{"formula": "amorphous SiO2 on rutile SnO2(101)", "case": "O atom (bonded to 1 Si at 1.62 Å and 2 Sn at 2.10 to 2.19 Å; at the interface) in a stack", "xc": "hybrid DFT (HSE06)", "remark": "one small model of the interface", "ground-state IAO charge of O [e]": -0.90}
{"formula": "amorphous indium gallium zinc oxide with an atomic ratio of In:Ga:Zn = 1:1:2", "case": "O atom (neighbours In at 2.11 Å (which has 4 O), Zn at 2.18 Å (4 O), Zn at 2.23 Å (5 O), In at 2.28 Å (5 O); 2.64 Å from the defect) at an O vacancy (charge +1; the missing O was bonded to 2 In and 1 Ga; nearest metals Ga at 1.8 Å, In at 2.2 Å, In at 2.2 Å, Ga at 3.3 Å and Ga at 3.5 Å)", "xc": "HSE06 on r2SCAN geometries", "remark": "not checked against measurements; a learned potential made the glass; it may ionize in a larger cell; this form is never the stable one in HSE06", "¹⁷O Fermi contact term [MHz]": -68.0, "¹⁷O hyperfine coupling Axx (smallest-magnitude principal value) [MHz]": -56.9, "¹⁷O HFC tensor principal value of intermediate magnitude [MHz]": -58.4, "¹⁷O HFC tensor principal value of greatest magnitude [MHz]": -88.7}